According to r2SCAN, Sn3Si11 (space group R3m) (remark: without LO-TO splitting) has an ω_max(Γ) of 490 cm^-1.